First-principles data

We ran r2SCAN on the CaSe6Y5 (001) surface (C2/m, monoclinic) (3 Se termination above 3 Y) and found that its work function is 4.99 eV.

When the CdNa2Sb2Yb (011) surface (Pmc21, orthorhombic) (Na termination above Sb and, on the other side, Na termination above Yb) is calculated with r2SCAN+rVV10, the mean surface energy γ is 0.63 J m⁻² and the mean tensile surface stress τ (in-plane average) is 0.0 N/m.

We ran HSE06 on the chromium antimony triselenide (001) surface (Pnma, orthorhombic) (Se termination above Sb, from the bulk band edges) and found that its EA is 4.16 eV.

When PdS6Ti2 (P-1, triclinic) is calculated with r2SCAN+rVV10, the hull distance is 121 meV/atom, the atomisation energy per atom is 4.64 eV/atom and the ρ is 3.77 g/cm³.

We ran r2SCAN on the cubic dizirconium carbide (100) surface (Zr2C termination above Zr2C) and found that its tensile surface stress τ averaged over in-plane directions is 1.9 N/m.

We ran r2SCAN+rVV10 with HSE06 band edges on a K monovacancy in KRbS (Pnma, orthorhombic) (remark: further charges may be stable) and found that its emission FWHM at room temperature for electron capture in charge state 0 is 0.40 eV.

We ran r2SCAN on the pseudobrookite Ga2O5Ti (001) surface (Ga termination above O, from the bulk band edges) and found that its EA is 3.42 eV.

We ran r2SCAN with HSE06 band edges on a Cd-on-P antisite in chalcopyrite cadmium silicon phosphide and found that its no. of unpaired e⁻ (charge +2) is 1, its no. of unpaired e⁻ (charge +1) is 0.00, its no. of unpaired e⁻ (charge 0) is 1 and its no. of unpaired e⁻ (charge -1) is 0.00.